Calculated properties

hybrid DFT (HSE06) predicts that an Os dopant on an Al site in sapphire (Al2O3) (charge 0, spin 1/2, about C3 symmetry, nucleus: O with 3 Al at 1.84 to 2.03 Å and 1 Os at 2.04 Å, 2.04 Å from the atom with the most spin, mean of 3 alike) has an a_iso(¹⁷O) of -1.99 MHz, an anisotropic ¹⁷O hyperfine coupling constant b (A∥ = a + 2b) of -4.56 MHz, a ¹⁷O quadrupolar coupling constant CQ of 3.07 MHz, a η of 0.67, a local spin population from Voronoi analysis of 0.028 electrons and a spin-up minus spin-down p occupation in the atom's PAW sphere of 0.013 electrons. r2SCAN on HSE06 geometries predicts that a complex of interstitial O and a Zr dopant on a Ga site in β-Ga2O3 (space group C2/m, monoclinic) (charge 0, spin 1/2, on the Ga site with 6 O at a mean 2.00 Å, about C1 symmetry, nucleus: O with 2 Ga at 1.86 to 1.92 Å, 1 O at 2.05 Å and 1 Zr at 2.06 Å, 2.05 Å from the atom with the most spin) (remark: this charge is never the stable one; in a test radical the isotropic part was over 25% off the all-electron value) has an a_iso(¹⁷O) of -59.6 MHz and an anisotropic ¹⁷O hyperfine coupling constant b (A∥ = a + 2b) of -47.2 MHz. r2SCAN on HSE06 geometries predicts that a Co dopant on a Ti site in anatase TiO2 (space group I41/amd, tetragonal) (charge 0, spin 1/2, about C2v symmetry, nucleus: O with 1 Co at 1.92 Å and 2 Ti at 1.92 Å, 1.92 Å from the atom with the most spin) (remark: a lower, rearranged state exists; in a test radical the isotropic part was over 25% off the all-electron value) has an a_iso(¹⁷O) of 0.65 MHz and an anisotropic ¹⁷O hyperfine coupling constant b (A∥ = a + 2b) of 0.69 MHz. DD-PBE0 on HSE06 geometries predicts that a Pt dopant on a Zr site in m-ZrO2 (charge -1, spin 1/2, about C1 symmetry, nucleus: O with 1 Pt at 2.15 Å and 3 Zr at 2.16 to 2.39 Å, 2.15 Å from the atom with the most spin) (remark: this charge is never the stable one) has an a_iso(¹⁷O) of -10.3 MHz, an anisotropic ¹⁷O hyperfine coupling constant b (A∥ = a + 2b) of -2.16 MHz, a ¹⁷O quadrupolar coupling constant CQ of -4.11 MHz and a local spin population from Voronoi analysis of 0.010 electrons. hybrid DFT (HSE06) predicts that Al on Hf's site next to Nb on Hf's site in monoclinic HfO2 (space group P21/c) (charge -1, spin 1/2, about C1 symmetry, nucleus: O with 2 Hf at 2.04 to 2.11 Å and 1 Nb at 2.06 Å, 2.06 Å from the atom with the most spin) has an a_iso(¹⁷O) of 0.91 MHz, an anisotropic ¹⁷O hyperfine coupling constant b (A∥ = a + 2b) of -3.05 MHz, a ¹⁷O quadrupolar coupling constant CQ of -1.47 MHz, a η of 0.76, a local spin population from Voronoi analysis of 0.027 electrons and a spin-up minus spin-down p occupation in the atom's PAW sphere of 0.003 electrons. PBEsol on HSE06 geometries predicts that a complex of a vacant Zr site and a W dopant on a Hf site in ordered Hf0.5Zr0.5O2 (space group Pc, monoclinic) (polar orthorhombic phase, Hf and Zr in alternate (001) planes, charge -3, spin 1/2, about C1 symmetry, nucleus: O with 1 W at 1.94 Å, 1 Zr at 2.21 Å and 1 Hf at 2.24 Å, 1.94 Å from the atom with the most spin) has an a_iso(¹⁷O) of 1.82 MHz, an anisotropic ¹⁷O hyperfine coupling constant b (A∥ = a + 2b) of -8.57 MHz, a ¹⁷O quadrupolar coupling constant CQ of 2.70 MHz and a local spin population from Voronoi analysis of 0.068 electrons. PBEsol on HSE06 geometries predicts that a complex of the H interstitial and a Ca dopant on an Y site in cubic Y2O3 (charge -1, spin 1/2, on the Y site with 6 O at a mean 2.28 Å, about C1 symmetry, nucleus: O with 4 Y at 2.24 to 2.34 Å and 1 H at 2.54 Å, 2.54 Å from the atom with the most spin, mean of 2 alike) (remark: this charge is never the stable one) has an a_iso(¹⁷O) of -9.03 MHz, an anisotropic ¹⁷O hyperfine coupling constant b (A∥ = a + 2b) of -7.40 MHz, a ¹⁷O quadrupolar coupling constant CQ of -0.85 MHz and a local spin population from Voronoi analysis of 0.046 electrons. r2SCAN on HSE06 geometries gives a complex of interstitial O and a Zr dopant on a Si site in α-quartz SiO2 (charge -1, spin 1/2, about C1 symmetry, nucleus: O with 1 Si at 1.68 Å and 1 Zr at 2.05 Å, part of the defect, 2.04 Å from the atom with the most spin) (remark: in a test radical the isotropic part was over 25% off the all-electron value) an a_iso(¹⁷O) of -48.2 MHz and an anisotropic ¹⁷O hyperfine coupling constant b (A∥ = a + 2b) of -72.7 MHz. DD-PBE0 on HSE06 geometries predicts that a complex of an Y dopant on a Hf site and a La dopant on a Hf site in zircon-type HfSiO4 (charge 0, spin 1, about C1 symmetry, nucleus: O with 1 Si at 1.65 Å and 1 Hf at 2.09 Å, with the most spin) (remark: the defect's images may have set the spin's place) has an a_iso(¹⁷O) of -28.4 MHz, an anisotropic ¹⁷O hyperfine coupling constant b (A∥ = a + 2b) of -46.9 MHz, a ¹⁷O quadrupolar coupling constant CQ of -9.55 MHz and a local spin population from Voronoi analysis of 0.572 electrons. hybrid DFT (HSE06) gives a complex of a Na dopant on a Mg site and a N dopant on an O site in MgO (space group Fm-3m, cubic) (charge +1, spin 1/2, about Cs symmetry, nucleus: O with 6 Mg at 2.09 to 2.15 Å, 2.71 Å from the atom with the most spin, mean of 2 alike) (remark: this charge is never the stable one) an a_iso(¹⁷O) of -4.16 MHz, an anisotropic ¹⁷O hyperfine coupling constant b (A∥ = a + 2b) of -4.54 MHz, a local spin population from Voronoi analysis of 0.024 electrons, an atomic s spin population ρs (PAW sphere) of 0.001 electrons and a spin-up minus spin-down p occupation in the atom's PAW sphere of 0.021 electrons. hybrid DFT (HSE06) predicts that a complex of the H interstitial and a Sr dopant on a La site in hexagonal La2O3 (space group P-3m1, trigonal) (charge -1, spin 1/2, about Cs symmetry, nucleus: O with 3 La at 2.32 to 2.34 Å, 1 H at 2.47 Å and 1 Sr at 2.58 Å, 2.47 Å from the atom with the most spin) (remark: this charge is never the stable one) has an a_iso(¹⁷O) of -12.2 MHz, an anisotropic ¹⁷O hyperfine coupling constant b (A∥ = a + 2b) of -10.1 MHz, a ¹⁷O quadrupolar coupling constant CQ of -0.73 MHz, a η of 0.51, a local spin population from Voronoi analysis of 0.056 electrons and an atomic s spin population ρs (PAW sphere) of 0.002 electrons. PBEsol on HSE06 geometries predicts that a complex of a Zn-on-Ga antisite and a Sn dopant on a Ga site in InGaZnO4 (space group P2/m, monoclinic) (Ga and Zn ordered in rows, charge +1, spin 1/2, about C1 symmetry, nucleus: O with 1 Zn at 1.97 Å and 3 In at 2.17 to 2.19 Å, 2.87 Å from the atom with the most spin) has an a_iso(¹⁷O) of -5.05 MHz, an anisotropic ¹⁷O hyperfine coupling constant b (A∥ = a + 2b) of -11.1 MHz, a ¹⁷O quadrupolar coupling constant CQ of -1.26 MHz and a local spin population from Voronoi analysis of 0.068 electrons. hybrid DFT (HSE06) predicts that a complex of an Y dopant on a Zr site and a F dopant on an O site in zircon (ZrSiO4) (charge +1, spin 1/2, about C1 symmetry, nucleus: O with 1 Si at 1.67 Å, 1 Zr at 2.20 Å and 1 Y at 2.62 Å, with the most spin) has an a_iso(¹⁷O) of -53.3 MHz, an anisotropic ¹⁷O hyperfine coupling constant b (A∥ = a + 2b) of -89.8 MHz, a ¹⁷O quadrupolar coupling constant CQ of -9.67 MHz, a η of 0.75, a local spin population from Voronoi analysis of 0.569 electrons and an atomic s spin population ρs (PAW sphere) of 0.011 electrons.